First-principles data

compound	space group	case	theory	nuclear quadrupole coupling constant C_Q of ⁷³Ge [MHz]	atomic spin population (Voronoi partitioning) [electrons]
alpha-quartz GeO2	-	V_O–V_O pair, charge -1, spin 1/2, about C2 symmetry, nucleus: Ge with 2 O at 1.83 Å, with the most spin	PBEsol on HSE06 geometries	32.5	0.219
alpha-quartz SiO2	P3221	O_i–Ge_Si pair, charge +1, spin 1/2, about C1 symmetry, nucleus: Ge with 4 O at 1.69 to 1.93 Å, part of the defect, 1.93 Å from the atom with the most spin	PBEsol on HSE06 geometries	-78.5	-0.002